DFT results

We ran hybrid DFT (HSE06) on BaGe7As3P9 [P1] (remark: doubtful: it includes the strain energy of another functional's geometry) and found that its enthalpy of mixing ΔH_mix from the R-3 end members BaGe7P12 and BaGe7As12 is 8.088 meV/atom.
We ran SCAN+rVV10 on BaGe7As6P6 [P-1] (remark: doubtful: it includes the strain energy of another functional's geometry) and found that its enthalpy of mixing ΔH_mix from the R-3 end members BaGe7P12 and BaGe7As12 is 13.71 meV/atom.